Computed values

Within rev-vdW-DF2, Ga5RhZr3 (space group #189) is found to have a cell volume per atom of 17 Å^3/atom.

AgGa2LiS4 (space group #121) (+1.2% (001) biaxial strain) was studied in HSE06 hybrid DFT, where its computed E_g (direct) equals 2.486 eV, its elastic strain energy equals 1.657 meV per atom and its mean in-plane stress σ_∥ (positive = tensile) equals 1.054 GPa.

CdHgMg2Te6Zn2 (space group #3) was studied in HSE06 hybrid DFT, where its computed bandgap energy equals 1.1 eV.

post-perovskite CaO3Pt was studied in r2SCAN meta-GGA, where its Hill shear modulus equals 80.11 GPa, its aggregate Young's modulus Y (VRH) equals 207.7 GPa, its isotropic Poisson ratio (VRH) equals 0.296, its polycrystalline longitudinal sound velocity equals 5.822 km s⁻¹, its polycrystalline transverse sound velocity equals 3.132 km s⁻¹ and its Θ_D (elastic) equals 461.0 K.

Ga2Al3N5 (space group Imm2) was studied in r2SCAN meta-GGA, where its cell volume per atom equals 11 Å^3/atom.

RhCu2Al4 (space group Cmmm) was studied in PET-OMat-S (machine-learned potential), where its Hill shear modulus equals 76.75 GPa, its aggregate Young's modulus Y (VRH) equals 191.0 GPa, its isotropic Poisson ratio (VRH) equals 0.244, its polycrystalline longitudinal sound velocity equals 6.418 km s⁻¹, its polycrystalline transverse sound velocity equals 3.732 km s⁻¹ and its Θ_D (elastic) equals 505.0 K.

VRuIrGa (space group F-43m) (at 1.5 GPa) was studied in r2SCAN meta-GGA, where its magnetization M equals 0.3 μ_B/atom.

NaInI4 (space group I-4) was studied in MACE-MPA-0 (machine-learned potential), where its E_f equals -0.9 eV/atom.